Calculated properties

DFT (r2SCAN) run on lithium zinc oxide (Li2Zn4O5) (Pnnm) finished: Fröhlich coupling α of the electrons = 1.20, binding of the electrons' large polaron = 78.8 meV, mass of the electrons' large polaron = 0.359 mₑ, Fröhlich coupling α of the holes = 3.43, binding of the holes' large polaron = 228.2 meV, mean energy of the longitudinal polar phonons = 65 meV
r²SCAN, from the optical spectrum run on Hf4CN3 (R-3m) finished: plasma energy of the free electrons = 7.42 eV
r²SCAN+rVV10 run on BaLaThCuAu2Bi4 (Cc) finished: magnetic moment = 0.0 μB/atom
DFT (r2SCAN) run on lithium europium hafnium fluoride (Li2EuHfF8) (I-4), (100)-oriented surface finished: surface energy = 0.5 J/m2
r²SCAN+rVV10 run on (0001) Ag2Zr(PO4)2 surface (P-3) finished: ionization potential = 6.8 eV
a learned potential, at 300 K with vibrations, on a structure that the potential relaxed and DFT didn't run on titanium nickel hydride (TiNi4H) (Cmmm) finished: volume at 300 K with vibrations by a learned potential = 9.92 Å³ per atom
DFT (r2SCAN) run on Mg2Fe3GeSi2N8 (P1) finished: shear modulus = 84 GPa, Young's modulus = 218 GPa
r²SCAN+rVV10 run on barium phosphide (Ba3P) (C2/m) finished: volume = 53 Å³/atom
r²SCAN+rVV10 with independent particles and HSE06's gap, at long wavelengths run on Cu2HgSiTe2Se2 (C2) finished: long-wave birefringence by independent particles = 0.032, long-wave refractive index by independent particles = 3.25
DFT (r2SCAN) run on MgTiAs2O6 (P3m1) (remark: without LO-TO splitting) finished: highest zone-center phonon = 842 cm-1
DFT (r2SCAN) run on Ge4SiO4TeSe5 (P-4) finished: static dielectric constant = 4
Eliashberg theory (on r²SCAN's linear response, with PBEsol's spin-orbit correction) run on Tl-Sn compound TlSn4 (R-3m), spin-orbit: if heavy finished: superconducting temperature by isotropic Eliashberg theory in r2SCAN, with any correction for spin-orbit coupling = 2.7 K, superconducting temperature by anisotropic Eliashberg theory in r2SCAN, with any correction for spin-orbit coupling = 2.8 K, electron-phonon coupling λ in r2SCAN, with any correction for spin-orbit coupling = 0.89, logarithmic mean energy of the phonons that couple in r2SCAN, with any correction for spin-orbit coupling = 5.3 meV, Sommerfeld coefficient γ in r2SCAN, with any correction for spin-orbit coupling = 9.55 mJ/(mol K²), London penetration depth without defects in r2SCAN, with any correction for spin-orbit coupling = 81 nm
r²SCAN+rVV10 run on ScSiTe3 (R-3) finished: formation energy = -0.8 eV/atom
DFT (r2SCAN) run on NaBaMgGaS4 (I-4) finished: density = 3.29 g/cm³, energy above competing phases = 26 meV/atom, cohesive energy = 4.02 eV/atom
DFT (r2SCAN) run on K2NaTlZn6O8 (P1) finished: calculated least direct gap = 2.50 eV
DFT (r2SCAN) run on lead telluride (PbTe2) (Pa-3) finished: bulk modulus = 32 GPa